Simulation summary

compound  case  functional  remark  bond dissociation energy at 0 K [eV]
splitting of a free SbH₂Br molecule into neutral SbHBr and H fragments  -  r2SCAN-D4//ωB97X-D3(BJ)  not checked against measurements  2.60
gas-phase dissociation Y(vinyl)Cl2 → YCl2 + C2H3  -  r2SCAN-D4//ωB97X-D3(BJ)  not checked against measurements  3.34
the gas-phase dissociation TiMeCl → TiCl + CH3  -  CCSD(T)//ωB97X-D3(BJ)  not checked against measurements  2.84
cleavage of the CF₃O–CHF₂ bond in gas-phase CF₃OCHF₂  parent molecule: difluoromethyl trifluoromethyl ether  ωB97M-V//ωB97X-D3(BJ)  not checked against measurements  4.51
the gas-phase dissociation MnOCl2 → MnOCl + Cl  -  PBE0-D3(BJ)//ωB97X-D3(BJ)  not checked against measurements  2.83
the gas-phase dissociation OsO2F2 → OsO2F + F  -  CCSD(T)//ωB97X-D3(BJ)  not checked against measurements; some of this molecule's thresholds have a large triples correction  3.35
gas-phase dissociation Ga(SiMe3)Cl2 → Ga(SiMe3)Cl + Cl  -  PBE0-D3(BJ)//ωB97X-D3(BJ)  not checked against measurements  4.27
the gas-phase dissociation GeO(OH) → Ge(OH) + O  -  ωB97M-V//ωB97X-D3(BJ)  not checked against measurements  4.03
splitting of a free SiCl(NCO) molecule into neutral Si(NCO) and Cl fragments  -  r2SCAN-D4//ωB97X-D3(BJ)  not checked against measurements  4.41
splitting of a free MoBr₂(CO)₂ molecule into neutral MoBr(CO)₂ and Br fragments  -  B2GP-PLYP-D3(BJ)//ωB97X-D3(BJ)  not checked against measurements; a ground state's spin is unsure  3.56
gas-phase dissociation GeH3(tBu) → GeH2(tBu) + H  -  r2SCAN-D4//ωB97X-D3(BJ)  not checked against measurements  3.46
splitting of a free ZnCl₂(OH₂) molecule into neutral ZnCl(OH₂) and Cl fragments  -  B2GP-PLYP-D3(BJ)//ωB97X-D3(BJ)  not checked against measurements  4.51
splitting of a free CoF₃ molecule into neutral CoF₂ and F fragments  -  PBE0-D3(BJ)//ωB97X-D3(BJ)  not checked against measurements  3.00
the gas-phase dissociation FeCp(NH2) → Fe(NH2) + Cp  -  B2GP-PLYP-D3(BJ)//ωB97X-D3(BJ)  not checked against measurements; a ground state's spin is unsure  3.71
splitting of a free ZrH₃ molecule into neutral ZrH₂ and H fragments  -  r2SCAN-D4//ωB97X-D3(BJ)  not checked against measurements  2.97
the gas-phase dissociation SnClBr3 → SnClBr2 + Br  -  B2GP-PLYP-D3(BJ)//ωB97X-D3(BJ)  not checked against measurements  2.95